When N_i-v_Nb in tetragonal Al3 Nb1 [No. 139] (D0_22 structure) is calculated with PBEsol (remark: not checked against measurements), the relative formation energy of N (most stable site = 0) under extreme Al-rich conditions, at which a native defect forms at no energy cost is 0.00 eV, the relative formation energy of N (most stable site = 0) under extreme Nb-rich conditions, at which a native defect forms at no energy cost is 1.91 eV and the formation energy relative to the most stable N site, at the midpoint of the chemical potential range is 0.37 eV.